Mg2Pd3Cu2 (C2/m)
functional: r2SCAN
colour CIELAB (L*): 81
colour CIELAB (a*): 0.00
colour CIELAB (b*): 4
colour CIELAB (C*): 4

Hf3Fe2In (P4/mmm)
functional: r2SCAN
elastic constant (C11): 201 GPa
elastic constant (C12): 63.5 GPa
elastic constant (C13): 95.2 GPa
elastic constant (C33): 170 GPa
elastic constant (C44): 57.3 GPa
elastic constant (C66): 61.6 GPa